Calculated properties

| compound | symmetry | case | functional | remark | result |
|---|---|---|---|---|---|
| C40 CrSi2 | P6222 | (0001) surface, 12.6 Å film | r²SCAN | - | mean nearest-neighbor separation 2.404 angstrom; separation of the film's two opposite outermost atomic planes 10.61 angstrom; minimum distance between any two atoms 2.333 angstrom |
| VAu3 | P63/mmc | (0001) surface, 4.6 Å film | r²SCAN | not the ground state | mean nearest-neighbor separation 2.810 angstrom; separation of the film's two opposite outermost atomic planes 2.661 angstrom; minimum distance between any two atoms 2.810 angstrom |
| GaSrSi | P6̄m2, hexagonal | (112̄0) facet, 10.4 Å thick film | r²SCAN | - | mean nearest-neighbor separation 2.721 angstrom; separation of the film's two opposite outermost atomic planes 8.930 angstrom; minimum distance between any two atoms 2.393 angstrom |
| zircon-type ScVO4 | I41/amd | (110) surface, 12.0 Å film | HSE | - | mean nearest-neighbor separation 1.762 angstrom; separation of the film's two opposite outermost atomic planes 11.48 angstrom; minimum distance between any two atoms 1.677 angstrom |
| Al₂CoY | - | (001)-cut slab, ~14 Å thick, outermost Al replaced by Ge | GGA-PBEsol | - | mean nearest-neighbor separation 2.475 angstrom; thickness t measured between outermost atomic centres 12.62 angstrom; shortest interatomic distance between a substituted site and the remainder of the film 2.341 angstrom |
| Al₃CuRu | I4mm, tetragonal | (110) facet, 4.4 Å thick film | r²SCAN | - | mean nearest-neighbor separation 2.555 angstrom; separation of the film's two opposite outermost atomic planes 2.403 angstrom; minimum distance between any two atoms 2.511 angstrom |
| CoPtCu4 | P-3m1 | (10-10) surface, 9.0 Å film | r²SCAN | - | mean nearest-neighbor separation 2.467 angstrom; separation of the film's two opposite outermost atomic planes 7.954 angstrom; minimum distance between any two atoms 2.362 angstrom |
| LaCa₃Ge₂ | Pmc2₁, orthorhombic | (110) facet, 8.5 Å thick film | r²SCAN | - | mean nearest-neighbor separation 2.951 angstrom; separation of the film's two opposite outermost atomic planes 7.754 angstrom; minimum distance between any two atoms 2.887 angstrom |